{"compound": "Ba2AgAu6Sn", "space_group": "C2/m, #12", "method": "r²SCAN", "formation energy [eV per atom]": -0.48}
{"compound": "Pt7Zn12", "space_group": "Pbam, #55", "method": "r²SCAN", "states at Fermi level with spin-orbit coupling [per eV per atom]": 0.25, "cohesive energy with spin-orbit coupling [eV/atom]": 3.34}